Calculated properties

Compound & Case & Method & Remark & Result \\
\hline
monoclinic ZrO2 & Mg_Zr-N_O pair, charge state +3, at the O site coordinated by 3 Zr at 2.05–2.16 Å & r²SCAN & - & O Bader charge (one atom, 3.9 Å from the defect center) -1.31 e; O Bader charge (one atom, 4.0 Å from the defect center) -1.32 e; O Bader charge (one atom, 4.1 Å from the defect center) -1.35 e; O Bader charge (one atom, 4.9 Å from the defect center) -1.33 e; O Bader charge (one atom, 5.4 Å from the defect center) -1.33 e \\
(0001)-oriented hexagonal La2O3 with a hydroxylated surface carrying 10.0 OH sites per nm² & surface O atom (bonded to H and 2 La; accepting an H bond from O; 0.2 Å above the adsorbate-free surface's top heavy atom) beside the adsorbed product of the step O-Ta(NMe2)4* + H2O → O-Ta(NMe2)3(OH)* + HNMe2 (earlier: Ta(NMe2)5 binds at O-H and loses NMe2 as HNMe2), at a coverage of 0.83/nm² & r2SCAN on r2SCAN+rVV10 geometries & one of several forms of this termination; the surface is metastable, as it has a lower form; the product may have lower forms & initial-state Bader charge of O (no core hole) -1.37 e \\